Computed values

At the r²SCAN level, CaGeSe2 [P4/mmm] shows an in-plane (ab) electron effective mass of 0.12 m_0 and an electron effective mass m<sub>e</sub>* along the c direction of 0.70 m_0.
At the r2SCAN+U level, FeIn2O4 [I41/amd] shows an in-plane (ab) electron effective mass of 0.27 m_0 and an electron effective mass m<sub>e</sub>* along the c direction of 0.26 m_0.
According to r2SCAN+rVV10, Cs3Ca2I2Cl5 [I4/mmm] has an in-plane (ab) electron effective mass of 0.55 m_0.
According to r²SCAN, TlCO3 [R-3] has an in-plane (ab) electron effective mass of 0.65 m_0 and an electron effective mass m<sub>e</sub>* along the c direction of 1.7 m_0.